Within rev-vdW-DF2, solid Al2(C3H7S)6 (C3H7S has SMILES CC(C)[S-]) (molecular crystal, space group P-1, 1 formula unit per primitive cell, an ordered model of a disordered crystal) is found to have an Al-S bond length (avg.) of 2.282 Å, a closest intermolecular S···H contact of 2.82 Å, a minimum intermolecular H–H distance of 2.17 Å and a closest intermolecular C···H contact of 2.90 Å.